Simulation summary

In2O3:Br (Ia-3, [Br] = 4.8×10²⁰ cm⁻³, 1.04% of O sites), periodic charge-neutral doping, pristine r2SCAN lattice constants, SOC not included by LAK on r2SCAN geometries (remark: not checked against measurements) → v_doped/v_undoped (band velocity at the Fermi surface, supercell folding corrected) 1, unfolded spectral weight at the Fermi level 99 %, site-projected band weight on Br (Fermi surface) 0.5 %, wavefunction weight of the undoped band on the replaced atom at k_F 0.4 %
Rh(111) slab, initially bare, with F surface coverage of 8.0 atoms per square nanometre, removal of one surface atom as RhF(g), simulation cell with a 0.75 nm² cross-section parallel to the surface by r2SCAN+rVV10 (remark: not checked against measurements; an upper bound; r2SCAN+rVV10's magnetism here may be an artefact) → E_rem, lowest value among the sites found, any ligands sourced from the surface 5.81 eV
amorphous SnO2, one H2O molecule by transition-state theory on PBE0-D3(BJ) on r2SCAN+rVV10 geometries (remark: not checked against measurements; a learned potential made the glass; for the intact gas, which may also react with the glass; may be too low, as a cell with no path isn't counted; uncertain by an order of magnitude or more; a real film may be far more permeable; in some cells the barrier is only a lower bound for its path) → log10 permeability, mol m⁻¹ s⁻¹ Pa⁻¹, dilute gas, 200 °C, one-cell median -46.1, log10 permeability, mol m⁻¹ s⁻¹ Pa⁻¹, dilute gas, 400 °C, one-cell median -37.2
amorphous In-Ga-Zn-O (In:Ga:Zn = 3:2:1), O atom (bonded to 3 In and 1 Ga at 1.88 to 2.53 Å), quenched structure 4, no defects by r²SCAN (remark: such values missed their lab check; a learned potential made the glass) → electric quadrupole coupling constant C_Q of the O-17 nucleus 2.06 MHz, η_Q 0.88
OH-covered bixbyite Y2O3(111), bridging OH site density 3.1 per nm², reaction O-Y(MeCp)2* + H2O → O-Y(MeCp)(OH)* + MeCpH (co-reactant's ligand exchange; following O-H* + Y(MeCp)3 → O-Y(MeCp)2* + MeCpH; the grafted Y is bonded to one O and one OH of the surface), cell cross-section 1.94 nm² parallel to the surface by rev-vdW-DF2//r2SCAN+rVV10 (remark: r2SCAN+rVV10 missed its lab check on barriers; the barrier may be largely the molecule's release from another site; the path ends above the lowest product, and the step's own rise may be far lower) → overall energy barrier including desorption (largest rise from any state to a later one) 1.17 eV
4H-SiC, Mg atom occupying a Si lattice site complexed with a Ga atom occupying a Si lattice site, 4H polytype, charge -1, spin 1, on the hexagonal site of Si and the quasi-cubic site of Si, about C1 symmetry, nucleus: Si with 4 C at 1.81 to 1.89 Å, 1.81 Å from the atom with the most spin by HSE06 (remark: the ground state is unsure) → Voronoi atomic spin population ρ 0.004 electrons, s-orbital spin population in the atom's PAW sphere -0.004 electrons, site-projected net spin of p character (PAW sphere) -0.007 electrons, atomic d spin population ρ_d (PAW sphere) 0.011 electrons
(100)-oriented Si slab with a 2×1 reconstruction and every dimer atom singly terminated by Br, one impact of a neutral 25 eV Br atom, perpendicular incidence, target point 0.1 Å from the highest Si, line 0.77 Å from Br lying 2.1 Å above the top and 0.10 Å from Si lying at the top, substrate at 0 K by r2SCAN molecular dynamics (remark: not checked against measurements; one trajectory, not a mean) → relaxed depth of the retained Br below the topmost host atom (negative if above) -2.3 Å, number of ruptured slab bonds left unhealed between the remaining atoms after relaxation 4, number of bonds newly made in the slab between the atoms left, after relaxation 6
N vacancy with added OH near the Si3N4/Si(001) interface, 0.1 Å on the silicon side of interface no. 1 by r²SCAN (remark: one site in one model; the passivant doesn't stay bonded at the defect; this method missed its lab check) → equilibrium Si-H bond length, charge state 0 1.488 Å, harmonic wavenumber of the Si-H stretching vibration for charge state 0 2163 cm-1, anharmonically corrected Si-H stretching frequency, q = 0 2088 cm-1, harmonic Si-D stretch wavenumber at charge state 0 1556 cm-1, anharmonic Si–D stretching-mode wavenumber (q = 0) 1518 cm-1